First-principles data

Task: estimate the HSE06 result for Ag2SiSe3 (space group P2_1/c) (ε_[010] = -3.6%, uniaxial).
Answer: volume 24.7 Å³/atom